t-zirconium(IV) oxide, (100) surface, thickness t = 9.1 Å by PBE0@PBE => IP 6.62 eV
HfZrO4 in I41/a, (110) surface, 3.6 Å film by DFT-PBEsol => IP 6.14 eV
C4NbTa3 in I4/mmm, neutral vacancy on the carbon sublattice (next to 1 Nb and 5 Ta), 32-atom cell, chemical potentials of the pure elements by DFT-PBE (remark: doubtful: it includes the strain energy of another functional's geometry) => defect formation enthalpy ΔH_f 0.81 eV
Cu5Ni, slab cut parallel to the (010) plane, thickness ≈ 11 Å by optB88-vdW => mean density of states in a window of roughly ±0.2 eV centred on E_F 0.391 states/eV per atom
BiSbTe3, neutral tellurium antisite on the bismuth site in a sheet, 20-site supercell by DFT-r2SCAN => computed gap between the highest occupied and lowest unoccupied levels 0.000 eV
AsGaNi2 in Pmn21 by DFT-PBE (remark: doubtful: it includes the strain energy of another functional's geometry) => ΔE_f -0.33 eV/atom
CNY in C2/m, (010) surface, thickness t = 7.4 Å by DFT-HSE06 => electron affinity χ 2.24 eV
HfS3SeSn in P3m1, neutral selenium self-interstitial, 24-atom cell, chemical potentials of the pure elements by LAK (remark: doubtful: it includes the strain energy of another functional's geometry) => defect formation enthalpy ΔH_f 3.33 eV
C54 titanium digermanide in Fddd, (100) surface, thickness t = 7.5 Å by DFT-PBE (remark: doubtful: it includes the strain energy of another functional's geometry) => E_surf 1.52 J/m^2
AsIn5P2Sb2 in Cm, neutral antimony antisite on the indium site (next to 3 P and 1 Sb), 30-site supercell by DFT-r2SCAN => average outward displacement of the defect's nearest neighbors 0.112 Å, largest atomic shift in the host crystal 0.176 Å
Ag3Au2Eu in Cmmm by DFT-r2SCAN => largest local spin magnetic moment μ_spin 6.565 μB
C5WZr4 in R-3m, neutral vacancy on the carbon sublattice (site 1 of 3), 30-site supercell by DFT-PBE => mean density of states in a window of roughly ±0.4 eV centred on E_F 0.264 states/eV per atom
KO3RbSn2 in R-3m by SCAN => ΔE_f -1.61 eV/atom
AgCaNiP2 in I-4m2 by DFT-PBEsol => length of lattice vector a 4.034 Å, cell parameter along the c axis 9.801 Å, calculated density 5.593 g cm⁻³, mean nearest-neighbor separation 2.468 Å, shortest nearest-neighbor distance 2.219 Å
N3Sc2Y in C2/m, (010) surface, thickness t = 4.9 Å by PET-OMat-S (machine-learned potential) => E_surf 2.41 J/m^2
LiMgPdHg in F-43m by DFT-PBE => mean density of states in a window of roughly ±0.2 eV centred on E_F 0.358 states/eV per atom, average Fermi velocity 9.386 10⁵ m/s, modulus of rigidity (Hill average) 17.63 GPa, Hill-averaged Young's modulus 48.90 GPa, elastic constant C11 76.27 GPa, elastic constant C12 69.62 GPa